Calculated properties

- H-passivated Si(100)-2×1 with each dimer atom bonded to one H, reaction Si-H* + PH2(tBu) → Si-PH(tBu)* + H2 (PH2(tBu) = (tert-butyl)phosphine), 1.18 nm² supercell: ωB97M-V//r2SCAN+rVV10 (remark: not checked against measurements) reaction energy from the separated reactants to the separated products -0.33 eV
- gaseous Ga(NMe2)2, name: bis(dimethylamido)gallium: ωB97M-V without VV10//ωB97X-D3(BJ) μ 0.19 D
- amorphous 2:1:1 indium-gallium-zinc oxide, O atom (bonded to 3 In and 1 Ga; 3.55 Å from the defect) at interstitial H (charge -1; as H on metal; nearest metals In at 1.8 Å, In at 2.3 Å, Zn at 2.4 Å, Zn at 3.0 Å and Zn at 3.1 Å): HSE06 on r2SCAN geometries (remark: such values missed their lab check; a learned potential made the glass; usually not the lowest form at this charge) nuclear quadrupole coupling constant C_Q of ¹⁷O 3.17 MHz
- breaking of the Zr-O bond in a cluster model of ZrO2, ZrF3-OZr(OH)3, on reaction with HF2⁻ in the aqueous phase, 1 M etchant, 3 more waters treated explicitly, bond from the metal to the incoming group forms first: ωB97M-V/SMD//B3LYP-D4 (remark: this method missed its lab check; the metal has fewer neighbors than in many solids, so may react far more easily than its film; the metal may hold too few waters; ωB97M-V's barriers on metals are below measured ones; forms with a further bridge, which can be much lower, were left out) Gibbs energy of activation at 25 °C taken as the largest increase from the reactants or any preceding minimum 49.9 kJ/mol, log10(k_Eyring/s⁻¹) per bond at 25 °C with 1 mol/L etchant 4.1
- reactant complex of the gas-phase reaction Al(CH3CH(CH3)O)(CH3)2 + Si(OH)2(OSiH3)2 → Al(OSi(OH)(OSiH3)2)(CH3)2 + CH3CH(CH3)OH, singlet; second reactant: a molecular model of a geminal silanol; surface modeled: silica: ωB97X-D3(BJ) distance between the H and O atoms that become bonded in the reaction 1.64 Å, Mayer bond index of the H-O bond that the reaction creates 0.14
- the reactant complex of the gas-phase protolysis IrCl3 + HI → IrCl2I + HCl, triplet: ωB97M-V//ωB97X-D3(BJ) (remark: not checked against measurements; strong spin-orbit coupling is left out) relative enthalpy at 298 K (vs. separated reactants) -79.6 kJ/mol
- wurtzite AlN, point defect N_i, charge +1, spin 1, about Cs symmetry, nucleus: Al with 4 N at 1.86 to 1.90 Å, 4.43 Å from the atom with the most spin, mean of 2 alike: r2SCAN on HSE06 geometries e²qQ/h of ²⁷Al -2.57 MHz, spin density integrated over the atom's Voronoi cell 0.004 electrons
- added indium atom in amorphous SiO2 of low density, defect charge +1, E_F at mid-gap, mean over cells (lowest-energy site in each): DFT-r2SCAN (remark: not checked against measurements; the glass is a bond-switching model) insertion energy relative to bulk In 0.50 eV, solution energy relative to a free In atom -1.90 eV
- amorphous In-Ga-Zn oxide (In:Ga:Zn = 4:2:3), Zn atom (bonded to 3 O and 1 H; to 4 O without the defect; 2.04 Å from the defect) at an O vacancy holding one H (charge -1; as H on metal; the missing O was bonded to 1 In, 1 Ga and 2 Zn; nearest metals Ga at 1.7 Å, Zn at 2.1 Å, In at 2.5 Å, Zn at 2.9 Å and Zn at 3.5 Å): DFT-r2SCAN (remark: such values missed their lab check; a learned potential made the glass; it may ionize in a larger cell; metals trap two of the electrons, and in HSE06 such forms are almost never as stable as charge +1) QCC C_Q for Zn-67 -40.8 MHz, electric field gradient asymmetry parameter 0.62
- the gas-phase dissociation Ni(CO)3(thf) → Ni(CO)2(thf) + CO, thf: tetrahydrofuran: r2SCAN-D4//ωB97X-D3(BJ) (remark: not checked against measurements) 0 K bond dissociation energy 1.34 eV
- Mo(110) slab with a p(2×1) array of O adatoms in threefold-coordinated hollows (½ monolayer), I atom (bonded to Si, and to Mo of the surface) of intact adsorbed SiH2I2, 0.89 nm⁻² coverage: r2SCAN ΔSCF on r2SCAN+rVV10 geometries (remark: not checked against measurements; at best metastable, as a reacted form is lower) BE(I 3d5/2) + Φ(adsorbate-free surface) − BE(I 3d5/2, I bonded to Si in SiH2I2 gas) -0.98 eV, initial-state component of the I 3d5/2 binding energy shift with respect to I bound to Si in gaseous SiH2I2, vacuum-referenced by adding the adsorbate-free surface's work function 1.47 eV, final-state relaxation contribution to the I 3d5/2 chemical shift from iodine bonded to silicon in the free SiH2I2 molecule, vacuum-referenced by adding the adsorbate-free surface's work function -2.45 eV
- ScRhGe [P-62m], cell and coordinates from the r²SCAN meta-GGA: r2SCAN+SOC Fermi velocity averaged over the Fermi surface 6.04 ×10⁵ m/s
- F in place of one N atom 4.3 Å below the TiN(100) surface: rev-vdW-DF2 height of F relative to the top atomic plane of the clean surface -4.27 Å, deviation of the fluorine atom from the regular lattice position 0.02 Å, minimum F–Ti interatomic distance 2.28 Å, Bader charge on F -0.88 e, Δr_max (host atoms) 0.24 Å
- non-crystalline Si3N4 with 4.3 surface NH2 and 4.3 surface NH per square nanometer, RuO4 adsorbed on a full inhibitor layer of butanoic acid (bound by nPrCOOH + NH2* → C4H7O2* + NH3; 4.3 per nm²), 1.16 nm² surface unit cell, gas-phase pressure of 10 Pa: transition-state theory on optB88-vdW//r2SCAN+rVV10 (remark: not checked against measurements; one patch of a glass that a learned potential made; the slab has a lower form; with estimated vibrations) log10 θ_mol,eq (fractional, non-reactive) at 250 °C -6.0
- a-InGaZnO4 (low density, 5.24 g/cc), O atom (bonded to 1 In, 1 Ga and 1 Zn at 1.82 to 2.11 Å), defect-free quenched configuration #6: LAK on r2SCAN geometries (remark: such values missed their lab check; a learned potential made the glass) nuclear quadrupole coupling constant C_Q of ¹⁷O 2.97 MHz
- isolated neutral N–Pt atom pair, Φ = V/V_C, with V_C the bare-nucleus Coulomb repulsion, lowest electronic state found: scalar-relativistic r2SCAN (remark: not checked against measurements; lacks spin-orbit coupling, which matters here) screening function at an interatomic distance of 1.4 Å -0.000172, screening function at an interatomic distance of 1.5 Å -0.000591
- amorphous 2:1:2 indium-gallium-zinc oxide, O atom (bonded to 3 In; 3.08 Å from the defect) at an O vacancy holding one H (charge -1; as H on metal; the missing O was bonded to 3 In and 1 Ga; nearest metals Ga at 1.6 Å, In at 2.2 Å, In at 2.4 Å, In at 2.5 Å and Ga at 3.4 Å): HSE06 on r2SCAN geometries (remark: such values missed their lab check; a learned potential made the glass; it may ionize in a larger cell; metals trap two of the electrons, and in HSE06 such forms are almost never as stable as charge +1; includes a lasting rearrangement of the glass) nuclear quadrupole coupling constant C_Q of ¹⁷O 5.38 MHz
- amorphous In-Zn-O with In:Zn = 1:5, Zn atom (with a share of the trapped electrons; neighbours O at 1.96, 2.01 and 2.06 Å; nearest metal Zn at 2.48 Å; 3.6 Å from the defect) at interstitial H (charge -1; as a hydroxyl; nearest metals Zn at 2.4 Å, Zn at 2.5 Å, In at 2.6 Å, Zn at 2.7 Å and In at 2.9 Å): DFT-r2SCAN (remark: not checked against measurements; a learned potential made the glass; it may ionize in a larger cell; metals trap two of the electrons, and in HSE06 such forms are almost never as stable as charge +1; without the cell's charged background, about 0.2 eV higher per unit of positive charge; with the core hole its sign may differ) initial-state Zn 1s core-level binding energy shift relative to the Zn average in the defect-free film 0.39 eV, initial-state chemical shift of the Zn 1s XPS binding energy from the same atom's defect-free value 0.25 eV
- CH2NC(ads) → CHNC(ads) + H(ads) on the Ru(0001) surface: rev-vdW-DF2 (remark: not checked against measurements) surface reaction energy ΔE, each adsorbate in its own cell -0.12 eV
- baddeleyite-type HfO2, point defect Ti_i, total magnetic moment 0 μB for q = 0 and 1 μB for q = -1: DD-r2SCAN (remark: the spin is unsure; a lower electronic state was found; the host also self-traps holes; such values missed their lab check) vertical transition energy for radiative hole capture, initial charge state -1 4.73 eV
- gaseous Co(SiCl3)(CO)3, name: tricarbonyl(trichlorosilyl)cobalt: ωB97X-D3(BJ) zero point energy (ZPE) 0.877 eV
- gaseous MoHF2, name: difluorohydridomolybdenum: binary-encounter-Bethe (BEB) theory on Hartree-Fock orbitals with an ωB97M-V threshold (remark: not checked against measurements; Hartree-Fock's electronic state may differ from DFT's) total EI cross section (70 eV) 6.30 Å², total EI cross section (100 eV) 6.52 Å², total EI cross section (200 eV) 5.73 Å², total EI cross section (500 eV) 3.68 Å², total EI cross section (1000 eV) 2.31 Å²
- O/Al(111) with 1.2 O atoms nm⁻² adsorbed on the originally clean surface, reaction 1/2 O2(g) → O(surface), 0.83 nm² surface cell: RPBE//r2SCAN+rVV10 (remark: r2SCAN+rVV10 missed its lab check) average ΔE of reaction over the coverage range from zero to the present coverage -3.85 eV
- reaction CH3CCl3(g) → CH3CCl2(g) + Cl(g), parent molecule: 1,1,1-trichloroethane: r2SCAN-D4//ωB97X-D3(BJ) (remark: not checked against measurements) 0 K bond dissociation energy 2.93 eV